DFT results

Calculations on Sb substituting for As (Sb_{As}) (site 4 of 7) in In8PAs7 (Cm) (1 in 21) with PET-OMAD-S+D3(BJ) (machine-learned potential) yield a ΔE_sub of 0.40 eV.